Computed values

With PBEsol+DMFT, we obtain for Fe13Ga3 [Amm2] a highest long-lived on-site d-electron moment in the paramagnetic (PM) phase of 2.291 Bohr magnetons and an instantaneous d-shell moment (maximum over sites) of 2.590 Bohr magnetons.
Calculations on Bi2SSe2 [C2/m] with r2SCAN yield a ρ of 6.719 g/cm^3, a nearest-neighbor distance averaged over all atoms of 2.853 Å, an a-axis length of 7.142 Å, a lattice parameter b of 12.50 Å, a unit-cell edge length c of 7.060 Å and a conventional-cell β of 107.5 deg.
With rVV10, we obtain for CH6N4O4 [P21/c] (at 4 gigapascals) (remark: doubtful) a me* of 3.93 m_0.
With PBEsol, we obtain for Sr2ZrPdO6 [Fm-3m] a modulus of rigidity (Hill average) of 91.84 GPa, a Young's modulus E in the Hill approximation of 233.6 GPa, an elastic constant C11 of 355.7 GPa, an elastic constant C12 of 77.91 GPa and an elastic constant C44 of 69.21 GPa.